Computed values

According to HSE06 (relaxed in HSE06), an O vacancy in amorphous InGaZnO4 of low density (5.24 g/cm³) (Fermi level at the conduction band minimum, against ½O2) (remark: a learned potential made the glass; not checked against measurements) has a σ_Ef at the most stable site, over samples, q = +2 of 0.30 eV and a σ_Ef at the most stable site, over samples, q = 0 of 0.20 eV.